1. Be2Cd2S3Se [P3m1]: DFT-PBEsol (remark: doubtful) average high-frequency dielectric constant 6.337, lattice thermal conductivity (κxx + κyy + κzz)/3 at 300 K 5.011 W/m·K, lattice thermal conductivity perpendicular to the c axis at 300 K 5.384 W/m·K, lattice thermal conductivity in the c direction at 300 K 4.265 W/m·K, average lattice thermal conductivity of the isotopically pure crystal at 300 K 5.090 W/m·K, isotropically averaged refractive index n(λ → ∞) 2.517
2. SSr2Te [P4/nmm]: DFT (r2SCAN) average high-frequency dielectric constant 4.826, isotropically averaged refractive index n(λ → ∞) 2.197
3. Cs4CuKO2Te [P4/mmm]: r2SCAN+D4 (remark: doubtful) average high-frequency dielectric constant 3.445, isotropically averaged refractive index n(λ → ∞) 1.856
4. YOBr [P4/nmm]: DFT (LDA) average high-frequency dielectric constant 4.158, isotropically averaged refractive index n(λ → ∞) 2.039, ne − no -0.194